Computed values

VMoSe2Te2 (P3m1) by vdW-DF-cx (remark: doubtful: it includes the strain energy of another functional's geometry) -> formation enthalpy -0.5 eV atom⁻¹
In5NP4 (R3m) by MACE-MPA-0 (machine-learned potential) -> formation enthalpy -0.1 eV atom⁻¹
Cd2HgS2Se (P3m1) by PBE+D3(BJ) -> formation enthalpy -0.5 eV atom⁻¹
CsLaTe2 (R-3m) by WC (remark: doubtful: it includes the strain energy of another functional's geometry) -> formation enthalpy -1.5 eV atom⁻¹
PdPt3Ni4Si8 (Pm) by DFT (PBEsol) -> formation enthalpy -0.6 eV atom⁻¹
In3GaSb4 (R3m) by DFT (PBEsol) -> formation enthalpy -0.1 eV atom⁻¹
SrCaMn2O6 (P4/mmm) by r2SCAN meta-GGA (remark: not the ground state; doubtful: it includes the strain energy of another functional's geometry) -> formation enthalpy -2.6 eV atom⁻¹
Sc3YIn2N6 (C2/m) by PW91 (remark: doubtful: it includes the strain energy of another functional's geometry) -> formation enthalpy -1.1 eV atom⁻¹
Sr2OCl2 (Cmmm) by SCAN (remark: doubtful: it includes the strain energy of another functional's geometry) -> formation enthalpy -2.8 eV atom⁻¹
Ni5Ga2Al3 (P4/mmm) by DFT (PBEsol) (remark: doubtful: it includes the strain energy of another functional's geometry) -> formation enthalpy -0.6 eV atom⁻¹
NdFeCuSi3 (P-6m2) by DFT (PBE) -> formation enthalpy -0.4 eV atom⁻¹
Be2SbTaAs4 (Pmm2) by MACE-MPA-0 (machine-learned potential) -> formation enthalpy 0.0 eV atom⁻¹
molybdenum monocarbide (MoC) (P63/mmc) by PET-MAD-S 1.6 (machine-learned potential) -> formation enthalpy 0.0 eV atom⁻¹ [expt.: MoC (phase not stated): formation enthalpy = -28.5 kJ/mol (298.15 K)]
Pb2YNbO6 (Fm-3m) by MACE-MPA-0 (machine-learned potential) -> formation enthalpy -2.3 eV atom⁻¹
YInGaN3 (I4mm) by PET-OMat-S (machine-learned potential) -> formation enthalpy -0.4 eV atom⁻¹
TaZr3N4 (R-3m) by DFT-LDA -> formation enthalpy -2.2 eV atom⁻¹
HfMoN2 (P-6m2) by DFT (PBE) -> formation enthalpy -0.8 eV atom⁻¹
PdNiGeSi (P4mm) by SevenNet-0 (machine-learned potential) -> formation enthalpy -0.3 eV atom⁻¹
Li2NbPO6 (R3) by DFT (PBEsol) -> formation enthalpy -2.4 eV atom⁻¹
LiSi2 (P-3m1) by rSCAN (remark: doubtful: it includes the strain energy of another functional's geometry) -> formation enthalpy 0.1 eV atom⁻¹
Sc2In2AlN5 (R3m) by PET-OMAD-S (machine-learned potential) -> formation enthalpy -1.0 eV atom⁻¹
W2MoCrC4 (Cm) by SCAN (remark: doubtful: it includes the strain energy of another functional's geometry) -> formation enthalpy 0.0 eV atom⁻¹
CuSn2SbCl8 (P4mm) by rev-vdW-DF2 -> formation enthalpy -0.8 eV atom⁻¹
Sr3SeTe2 (P-6m2) by DFT (PBEsol) -> formation enthalpy -1.8 eV atom⁻¹
BeCdZnS3 (P3m1) by MACE-MPA-0 (machine-learned potential) -> formation enthalpy -0.7 eV atom⁻¹
ZrTiC2 (Pmmn) by vdW-DF-C09 -> formation enthalpy -1.0 eV atom⁻¹
Sb4Ga3As7 (R3m) by DFT-LDA (remark: doubtful: it includes the strain energy of another functional's geometry) -> formation enthalpy 0.0 eV atom⁻¹
GaAlPSb (Pmm2) by SevenNet-0 (machine-learned potential) -> formation enthalpy -0.3 eV atom⁻¹
LiMg6InO8 (P4/mmm) by DFT (PBE) -> formation enthalpy -2.4 eV atom⁻¹
Sr2ZrTiO6 (P4/mmm) by WC (remark: doubtful: it includes the strain energy of another functional's geometry) -> formation enthalpy -3.3 eV atom⁻¹
Na2GaAlO4 (Pc) by DFT (PBEsol) -> formation enthalpy -2.3 eV atom⁻¹
germania (GeO2) (C2/c) by rSCAN (remark: doubtful: it includes the strain energy of another functional's geometry) -> formation enthalpy -1.7 eV atom⁻¹ [expt.: GeO2 (quartz type, P3121): formation enthalpy = -131.7 kcal/mol]